First-principles data

Within MACE-MPA-0 (machine-learned potential), Fe2Co7 [P-31m] is found to have a bulk modulus of 153 GPa.